First-principles data

Compound & Symmetry & Functional & Bulk modulus B [GPa] \\
\hline
AlCu$_2$GaSc$_4$ & R$\bar{3}$m, no. 166 & r²SCAN & 89 \\
LaPd$_4$Sb & Cmmm, no. 65 & r²SCAN & 128 \\
CoGdSi$_2$ & Cmcm, no. 63 & r²SCAN & 129 \\
ordered MgTe$_{0.5}$Se$_{0.5}$ & P3m1, no. 156 & r2SCAN+rVV10 & 43 \\
C$_7$H$_{14}$O$_2$Cl$_2$ & P1, no. 1 & r2SCAN+rVV10 & 15 \\
FeKO$_6$Te & P312, no. 149 & r2SCAN+U & 57 \\
Hg$_3$O$_{10}$SeTe$_2$ & P2$_1$, no. 4 & r2SCAN+rVV10 & 63 \\
FeIrV$_6$ & Pm$\bar{3}$, no. 200 & r²SCAN & 219 \\
MnI$_2$ (manganese iodide) & P$\bar{3}$m1, no. 164 & r2SCAN+U+rVV10 & 19 \\
C$_2$Cr$_4$PZn & P$\bar{6}$m2, no. 187 & r²SCAN & 122 \\
Hf$_2$NZr & Cmmm, no. 65 & r²SCAN & 143 \\
Al$_3$NbRu$_4$ & Pmmm, no. 47 & r²SCAN & 229 \\
Rh$_6$TaV & P4/mmm, no. 123 & r²SCAN & 283 \\
BiTaTi$_2$ & P4/mmm, no. 123 & r²SCAN & 131 \\
Ag$_4$CaLaSi$_4$ & P4/mmm, no. 123 & r²SCAN & 91 \\
Mg3ZnAl3Ge2 & P-62m & r²SCAN & 72 \\
C$_8$H$_{18}$Cu$_2$I$_2$N$_2$ & P2$_1$/c, no. 14 & r2SCAN+rVV10 & 11 \\
Ge$_3$LaZr & P6$_3$/mmc, no. 194 & r²SCAN & 94 \\
Ni$_3$Si$_5$Zr$_2$ & Ibam, no. 72 & r²SCAN & 176 \\
Pt$_2$SiSr & P6$_2$22, no. 180 & r²SCAN & 120 \\
MnO$_4$Ti & I$\bar{4}$m2, no. 119 & r2SCAN+U & 192 \\
AsN (arsenic nitride) & Cm, no. 8 & r2SCAN+rVV10 & 16 \\
AsTe$_3$Ti$_3$ & P6$_3$/m, no. 176 & r2SCAN+rVV10 & 52 \\
Hf$_2$Pt$_2$Sr & I4/mmm, no. 139 & r²SCAN & 106 \\
Bi$_2$GeSe$_4$ & R3m, no. 160 & r2SCAN+rVV10 & 35 \\
CoNi$_3$ & P4/mmm, no. 123 & r²SCAN & 222 \\
Hf2MnCo5B2 & P4/mbm & r²SCAN & 215 \\
Al$_5$CrLa & P4/mmm, no. 123 & r²SCAN & 71 \\
La2Rh3Pt & R-3m & r²SCAN & 149 \\
Pt7InB2 & C222 & r²SCAN & 232 \\
CuGa$_5$Ni$_6$ & Cmmm, no. 65 & r²SCAN & 177 \\
O$_{15}$Sc$_{16}$ & R$\bar{3}$m, no. 166 & r²SCAN & 181 \\